Calculated properties

DFT (r2SCAN) predicts that BaZn3Ga2 (C2/m) has a NN Zn–Zn separation of 2.45 angstrom, a nearest-neighbour Zn–Ga distance of 2.51 angstrom and a nearest-neighbour Ba–Ga distance of 3.24 angstrom. DFT (r2SCAN) gives ordered RhIn0.75Al0.25 (P4/mmm) a nearest-neighbour Rh–Al distance of 2.61 angstrom and a nearest-neighbour Rh–In distance of 2.75 angstrom. r²SCAN+rVV10 gives BaIn4Te7 (Pmn21) a nearest-neighbour In–Te distance of 2.76 angstrom and a nearest-neighbour Ba–Te distance of 3.62 angstrom. r²SCAN+rVV10 gives C18H48GeSi4 (R3) a nearest-neighbour C–H distance of 1.09 angstrom, a nearest-neighbour Si–C distance of 1.88 angstrom and a nearest-neighbour Ge–Si distance of 2.39 angstrom. r²SCAN+rVV10 gives ordered RbSbTe1.5S0.5 (P1) a nearest-neighbour Sb–S distance of 2.39 angstrom, a nearest-neighbour Sb–Te distance of 2.78 angstrom and a nearest-neighbour Rb–S distance of 3.32 angstrom. DFT (r2SCAN) predicts that vanadium arsenide (VAs) (P-6m2) has a nearest-neighbour V–As distance of 2.49 angstrom. DFT (r2SCAN) gives strontium fluoride (Sr4F9) (I4/mmm) a nearest-neighbour Sr–F distance of 2.51 angstrom and a NN F–F separation of 2.59 angstrom. DFT (r2SCAN) predicts that zinc gallium chromium sulfide (ZnGaCr4S8) (F-43m) has a nearest-neighbour Ga–S distance of 2.32 angstrom, a nearest-neighbour Zn–S distance of 2.33 angstrom and a nearest-neighbour Cr–S distance of 2.40 angstrom. DFT (r2SCAN) gives scandium rhenium silicide (Sc2ReSi2) (P4/mbm) a NN Si–Si separation of 2.39 angstrom, a nearest-neighbour Re–Si distance of 2.56 angstrom and a nearest-neighbour Sc–Si distance of 2.64 angstrom. r²SCAN+rVV10 gives K2ReBr5Cl (I4mm) a nearest-neighbour Re–Cl distance of 2.36 angstrom, a nearest-neighbour Re–Br distance of 2.50 angstrom and a nearest-neighbour K–Br distance of 3.60 angstrom. DFT (r2SCAN) predicts that CaZn3Al (I4mm) has a nearest-neighbour Zn–Al distance of 2.51 angstrom, a NN Zn–Zn separation of 2.54 angstrom and a nearest-neighbour Ca–Zn distance of 3.21 angstrom. r²SCAN+rVV10 gives cesium scandium telluride (Cs2ScTe3) (Cmcm) a nearest-neighbour Sc–Te distance of 2.70 angstrom and a nearest-neighbour Cs–Te distance of 3.86 angstrom. DFT (r2SCAN) gives Na3Mg2F7 (I4/mmm) a nearest-neighbour Mg–F distance of 1.93 angstrom and a nearest-neighbour Na–F distance of 2.18 angstrom. DFT (r2SCAN) gives VNi4Pt intermetallic (F-43m) a NN Ni–Ni separation of 2.31 angstrom, a nearest-neighbour Ni–Pt distance of 2.71 angstrom and a nearest-neighbour V–Ni distance of 2.71 angstrom. DFT (r2SCAN) predicts that ytterbium osmium germanide (Yb4Os7Ge6) (Im-3m) has a nearest-neighbour Os–Ge distance of 2.56 angstrom and a nearest-neighbour Yb–Os distance of 2.92 angstrom. DFT (r2SCAN) gives Cu2HfTe2S (C2/m) a nearest-neighbour Cu–S distance of 2.30 angstrom, a nearest-neighbour Hf–S distance of 2.51 angstrom and a nearest-neighbour Cu–Te distance of 2.56 angstrom. DFT (r2SCAN) gives lanthanum copper oxide (LaCuO3) (P4/mbm) a nearest-neighbour Cu–O distance of 1.93 angstrom and a nearest-neighbour La–O distance of 2.56 angstrom. r²SCAN+rVV10 predicts that C12H8N2O6S (P21) has a nearest-neighbour C–H distance of 1.08 angstrom, a nearest-neighbour O–N distance of 1.22 angstrom, a NN C–C separation of 1.38 angstrom and a nearest-neighbour O–S distance of 1.44 angstrom. DFT (r2SCAN) gives potassium silver fluoride (KAg5F8) (P1) a nearest-neighbour Ag–F distance of 2.11 angstrom and a nearest-neighbour K–F distance of 2.61 angstrom. r²SCAN+rVV10 gives C4H16Cl2N8NiS4 (I4) a nearest-neighbour N–H distance of 1.01 angstrom, a nearest-neighbour C–N distance of 1.33 angstrom, a nearest-neighbour C–S distance of 1.72 angstrom, a nearest-neighbour H–Cl distance of 2.31 angstrom and a nearest-neighbour Ni–Cl distance of 2.40 angstrom. r²SCAN+rVV10 predicts that barium scandium hafnium sulfide (Ba2ScHfS6) (Fm-3m) has a nearest-neighbour Hf–S distance of 2.48 angstrom, a nearest-neighbour Sc–S distance of 2.50 angstrom and a nearest-neighbour Ba–S distance of 3.52 angstrom. DFT (r2SCAN) predicts that scandium ruthenium silicide (ScRu2Si2) (I4/mmm) has a nearest-neighbour Ru–Si distance of 2.34 angstrom and a nearest-neighbour Sc–Ru distance of 3.10 angstrom. DFT (r2SCAN) gives ordered LaCu2Ge1.5Si0.5 (P-4m2) a nearest-neighbour Cu–Ge distance of 2.44 angstrom, a nearest-neighbour Cu–Si distance of 2.44 angstrom and a nearest-neighbour La–Ge distance of 3.22 angstrom. r²SCAN+rVV10 predicts that K3Gd(C2O4)3·3H2O (P-1) has a nearest-neighbour H–O distance of 0.97 angstrom, a nearest-neighbour C–O distance of 1.24 angstrom, a nearest-neighbour Gd–O distance of 2.40 angstrom and a nearest-neighbour K–O distance of 2.65 angstrom. r²SCAN+rVV10 predicts that potassium scandium zirconium telluride (K2Sc2ZrTe6) (C2/m) has a nearest-neighbour Zr–Te distance of 2.91 angstrom, a nearest-neighbour Sc–Te distance of 2.93 angstrom and a nearest-neighbour K–Te distance of 3.46 angstrom. r²SCAN+U gives thorium plutonium bromide (ThPuBr6) (R-3) a nearest-neighbour Th–Br distance of 2.86 angstrom and a nearest-neighbour Pu–Br distance of 3.02 angstrom. DFT (r2SCAN) gives barium palladium iridium oxide (Ba2PdIrO6) (C2/m) a nearest-neighbour Ir–O distance of 2.01 angstrom, a nearest-neighbour Pd–O distance of 2.03 angstrom and a nearest-neighbour Ba–O distance of 2.77 angstrom. DFT (r2SCAN) gives Rb3WH7 (Fmm2) a nearest-neighbour W–H distance of 1.77 angstrom and a nearest-neighbour Rb–H distance of 2.72 angstrom. DFT (r2SCAN) predicts that VPdAu6 intermetallic (P4/mmm) has a nearest-neighbour V–Au distance of 2.83 angstrom, a NN Au–Au separation of 2.86 angstrom and a nearest-neighbour Pd–Au distance of 2.88 angstrom. r²SCAN+U+rVV10 predicts that rubidium manganese ruthenium chloride (RbMnRuCl6) (P312) has a nearest-neighbour Ru–Cl distance of 2.37 angstrom, a nearest-neighbour Mn–Cl distance of 2.53 angstrom and a nearest-neighbour Rb–Cl distance of 3.23 angstrom. DFT (r2SCAN) predicts that sodium silver lead fluoride (Na2AgPbF8) (Cmmm) has a nearest-neighbour Ag–F distance of 2.01 angstrom, a nearest-neighbour Pb–F distance of 2.06 angstrom and a nearest-neighbour Na–F distance of 2.25 angstrom. DFT (r2SCAN) predicts that ruthenium vanadium germanide (Ru2VGe) (Fm-3m) has a nearest-neighbour Ru–Ge distance of 2.59 angstrom and a nearest-neighbour Ru–V distance of 2.59 angstrom.